Computed values

According to GGA-PBEsol, MgHg6Se5Te2 (R3m) (-2.4% biaxial strain in the (0001) plane) has an E(ε) − E(0) of 8.751 meV per atom and a mean in-plane normal stress in the tension-positive convention of -1.946 GPa.
According to GGA-PBEsol, Sc2AlN3 (Immm) (+3.6% uniaxial strain along [010], other dimensions held) has an E(ε) − E(0) of 13.20 meV per atom and an applied uniaxial stress (σ > 0 for tension) of 10.93 GPa.
According to r²SCAN, CdSiP2 (I-42d, tetragonal) (+2.4% uniaxial strain along [110]) has an E(ε) − E(0) of 3.848 meV per atom and an applied uniaxial stress (σ > 0 for tension) of 2.378 GPa.
According to r²SCAN, monoclinic Cu2SnS3 (+0.5% uniaxial strain along [001]) has an E(ε) − E(0) of 0.123 meV per atom and an applied uniaxial stress (σ > 0 for tension) of 0.400 GPa.
According to r²SCAN, Mg2Cd3S4Se (Imm2) (+0.75% biaxial strain in the (001) plane) has an E(ε) − E(0) of 0.420 meV per atom and a mean in-plane normal stress in the tension-positive convention of 0.352 GPa.
At the GGA-PBEsol level, BaZnO2 (P3_121, trigonal) (-3.6% uniaxial strain along [0001], other dimensions held) shows an E(ε) − E(0) of 9.184 meV per atom and an applied uniaxial stress (σ > 0 for tension) of -5.101 GPa.
According to OFR2, RbLiZnS2 (C2/c, monoclinic) (+4.5% biaxial strain in the (100) plane, other dimensions held) has an E(ε) − E(0) of 21.47 meV per atom and a mean in-plane normal stress in the tension-positive convention of 3.373 GPa.
According to GGA-PBEsol, SrHfO3 (Cmcm, orthorhombic) (-1% biaxial strain in the (001) plane) has an E(ε) − E(0) of 2.492 meV per atom and a mean in-plane normal stress in the tension-positive convention of -2.950 GPa.
At the r²SCAN level, FrKI2 (R-3m, rhombohedral) (+3% biaxial strain in the (0001) plane, other dimensions held) shows an E(ε) − E(0) of 6.000 meV per atom and a mean in-plane normal stress in the tension-positive convention of 0.568 GPa.
At the PET-OMat-S (machine-learned potential) level, Ti6Nb2VZn3 (Cmmm, orthorhombic) (-2.4% biaxial strain in the (001) plane) shows an E(ε) − E(0) of 4.519 meV per atom and a mean in-plane normal stress in the tension-positive convention of -2.091 GPa.
According to r²SCAN, KAuSe2 (P4/mbm) (-1% biaxial strain in the (100) plane) has an E(ε) − E(0) of 1.178 meV per atom and a mean in-plane normal stress in the tension-positive convention of -0.682 GPa.
At the PET-OMat-S (machine-learned potential) level, Ta2O5 (Cmmm, orthorhombic) (+5.4% shear strain between [100] and [010]) shows an E(ε) − E(0) of 1.999 meV per atom and a shear stress of 0.843 GPa.